Calculated properties

Within r2SCAN+rVV10, tetragonal barium sulfide BaS3 (P-421m, No. 113) is found to have a bulk modulus of 42 GPa.

Within r2SCAN meta-GGA, monoclinic O9P3Sc (Cc, No. 9) is found to have a bulk modulus of 47 GPa.

cubic barium hafnium oxide Ba6HfO8 (Fm-3m, No. 225) was studied in r2SCAN meta-GGA, where its bulk modulus equals 80 GPa.

Within r2SCAN+U, rhombohedral C2FeO6Zn (R-3, No. 148) is found to have a bulk modulus of 130 GPa.

Within r2SCAN meta-GGA, orthorhombic iron cobalt silicide FeCoSi (Pnma, No. 62) is found to have a bulk modulus of 187 GPa.

triclinic lithium manganese titanium oxide Li3Mn3Ti2O10 (P-1, No. 2) was studied in r2SCAN+U, where its bulk modulus equals 91 GPa.

hexagonal strontium copper phosphide SrCuP (P63/mmc, No. 194) was studied in r2SCAN meta-GGA, where its bulk modulus equals 72 GPa.

rhombohedral O3SbSc (R3m, No. 160) was studied in r2SCAN meta-GGA, where its bulk modulus equals 88 GPa.

Within r2SCAN meta-GGA, orthorhombic lithium magnesium germanide LiMgGe (Pmmn, No. 59) is found to have a bulk modulus of 51 GPa.

monoclinic silver copper cobalt oxide Ag2CuCoO4 (P2/m, No. 10) was studied in r2SCAN+U, where its bulk modulus equals 169 GPa.

K2Te3 (Pnma) was studied in r2SCAN+rVV10, where its bulk modulus equals 18 GPa.

rhombohedral yttrium zirconium nitride Y2Zr2N3 (R-3m, No. 166) was studied in DFT (PBEsol), where its bulk modulus equals 146 GPa.